{"compound": "Ag diffusion in fcc Au (bulk)", "method": "r2SCAN meta-GGA", "remark": "this method missed its lab check", "energy difference between substitutional Ag and the most stable state of Ag there [eV]": 0.00, "energy of the Ag_Au–V_Au pair relative to the most stable Ag state there [eV]": 0.42}